1. FeCoSi (P6$_{3}$/mmc), at the lattice parameters of FeCoGa: LDA (VWN) mean density of states in a window of roughly ±0.2 eV centred on E$_{F}$ 1.149 states/eV per atom, spin polarization around the Fermi energy -47.98 %, maximum local spin moment 2.033 Bohr magnetons
2. TaFeAgO$_{6}$ (P312): PBEsol mean density of states in a window of roughly ±0.2 eV centred on E$_{F}$ 0.379 states/eV per atom, spin polarization around the Fermi energy 26.66 %, maximum local spin moment 2.086 Bohr magnetons
3. ZrTa$_{3}$C$_{4}$ (C2/m), uniaxial strain ε = -0.8% along [100]: vdW-DF-cx mean density of states in a window of roughly ±0.2 eV centred on E$_{F}$ 0.299 states/eV per atom
4. UPtSn (P-62m), uniaxial strain ε = +1% along [1-100]: LDA mean density of states in a window of roughly ±0.2 eV centred on E$_{F}$ 2.619 states/eV per atom, spin polarization around the Fermi energy 71.67 %, maximum local spin moment 2.179 Bohr magnetons
5. BiTe (Fm-3m): rSCAN (remark: doubtful) mean density of states in a window of roughly ±0.2 eV centred on E$_{F}$ 0.804 states/eV per atom
6. Pt$_{6}$Cu$_{2}$Zn (Fmmm), at the lattice parameters of Au$_{6}$Cu$_{2}$Zn: r2SCAN+rVV10 mean density of states in a window of roughly ±0.2 eV centred on E$_{F}$ 0.970 states/eV per atom
7. Hf$_{3}$Zr$_{3}$RhSb$_{2}$ (P-62m): LDA mean density of states in a window of roughly ±0.2 eV centred on E$_{F}$ 0.745 states/eV per atom
8. B2 NiAl (Pm-3m): OFR2 mean density of states in a window of roughly ±0.2 eV centred on E$_{F}$ 0.420 states/eV per atom, Fermi-surface average of v$_{F}$ 7.212 10⁵ m/s
9. Mg2Co2Ga3 (C2/m), -2% biaxial strain in the (001) plane: r2SCAN mean density of states in a window of roughly ±0.2 eV centred on E$_{F}$ 0.535 states/eV per atom, strain energy 5.379 meV atom⁻¹, mean in-plane stress σ$_{∥}$ (positive = tensile) -2.791 GPa
10. Mg$_{2}$Y$_{3}$Sn (P-3m1), at the lattice parameters of Mg$_{2}$Y$_{3}$Al: PBEsol mean density of states in a window of roughly ±0.2 eV centred on E$_{F}$ 0.736 states/eV per atom, modulus of rigidity (Hill average) 30.47 GPa, modulus of elasticity (Hill average) 78.22 GPa, elastic stiffness c11 121.7 GPa, elastic stiffness c12 38.76 GPa, elastic stiffness c13 21.59 GPa
11. RhSn2 (I4/mcm), -1% biaxial strain in the (001) plane: r2SCAN mean density of states in a window of roughly ±0.2 eV centred on E$_{F}$ 0.386 states/eV per atom, mean in-plane stress σ$_{∥}$ (positive = tensile) -2.347 GPa
12. Ge$_{2}$Si$_{5}$C (P3m1), under 3 GPa: M11-L mean density of states in a window of roughly ±0.2 eV centred on E$_{F}$ 0.054 states/eV per atom
13. rock-salt YSe: r2SCAN+SOC mean density of states in a window of roughly ±0.2 eV centred on E$_{F}$ 0.489 states/eV per atom, Fermi-surface average of v$_{F}$ 8.583 10⁵ m/s
14. MnFe4Co2Pd (I4/mmm): HSEsol mean density of states in a window of roughly ±0.2 eV centred on E$_{F}$ 0.361 states/eV per atom, spin polarization around the Fermi energy -23.78 %, maximum local spin moment 3.575 Bohr magnetons
15. TaIr (Pnma), at the lattice parameters of TaCo: LDA mean density of states in a window of roughly ±0.2 eV centred on E$_{F}$ 0.477 states/eV per atom
16. Ti2TaC (P63/mmc), at 20 GPa: r2SCAN+SOC mean density of states in a window of roughly ±0.2 eV centred on E$_{F}$ 0.791 states/eV per atom